Within HISS, an O vacancy with added 2 F near the interface of SiO2 on the polar faces of 4H-SiC (0.7 Å into the amorphous SiO2 from interface 2, the C face, (000-1), of 4H-SiC against SiO2) (remark: one site in one model; a metastable level in HSE06; its depth differs with its charge; the same calculation in HSE06 missed its lab check) is found to have a transition level above valence band of 4H-SiC (0/-1) of 2.99 eV and a transition level above valence band of 4H-SiC (-1/-2) of 2.95 eV. a Si vacancy near the interface of Al2O3 on 4H-SiC(0001) (3.3 Å into the 4H-SiC from interface 1, the Si face, (0001), of 4H-SiC against Al2O3, at a site bonded to 4 C) was studied in HSE06 (remark: one site in one model; this method missed its lab check), where its transition level above valence band of 4H-SiC (-1/-2) equals 2.23 eV, its transition level below conduction band of 4H-SiC (-1/-2) equals 0.90 eV, its transition level above valence band of amorphous Al2O3 (-1/-2) equals 3.78 eV, its transition level below conduction band of amorphous Al2O3 (-1/-2) equals 1.66 eV, its transition level above valence band of 4H-SiC (-2/-3) equals 2.74 eV and its transition level below conduction band of 4H-SiC (-2/-3) equals 0.40 eV.